[r2SCAN+rVV10 on rev-vdW-DF2 geometries] pristine (111) facet of Pd, ordered monolayer of the phosphonic acid C18H39O3P (R-PO(OH)2 → RPO3H* + ½ H2, R = octadecyl), molecules packed at 3.81 per nm², 1 to a cell (remark: this kind of calculation missed its lab check; r2SCAN+rVV10's magnetism here may be an artefact; such changes were mostly too negative): Φ_coated − Φ_uncoated = -1.10 eV
[r2SCAN+rVV10 on rev-vdW-DF2 geometries] bare anatase TiO2(101), ordered monolayer of the phosphonic acid C7H9O3P (R-PO(OH)2 → RPO3H* + H*, R = benzyl, H* on a surface anion), 3.45 molecules per nm², 2 per cell (remark: this kind of calculation missed its lab check; such changes were mostly too negative): Φ_coated − Φ_uncoated (step in E_vac at zero band bending) = -1.04 eV